First-principles data

Crystal & Space group & Case & Method & Density of states within about 0.4 eV of the Fermi level [states/eV per atom] \\
\hline
YPtCd & I4mm & - & PBEsol & 0.377 \\
AsIn3Sb2 & No. 156 & Se on the As site, substitution level 1/4 & PBEsol+D3(BJ) & 0.119 \\
BHfNTi & No. 160 & neutral B vacancy, simulation box of 28 atoms & PBEsol & 0.269 \\
CuPt-ordered Ga2AsSb & R3m & Ge substituting for As, 1 in 7 & LDA & 0.131 \\